| compound | symmetry | system | functional | result |
|---|---|---|---|---|
| VReS2Te2 | P-6m2 | - | PBE | density of electronic states g(E) within roughly 0.2 eV on either side of the Fermi level 0.523 states/eV per atom |
| Cr1 Mo1 N5 Ti3 | #107 | on the lattice of CrTi3ZrN5 | PBEsol | density of electronic states g(E) within roughly 0.2 eV on either side of the Fermi level 0.460 states/eV per atom; spin polarization near the Fermi level -5.67 %; maximum local spin moment 2.015 Bohr magnetons |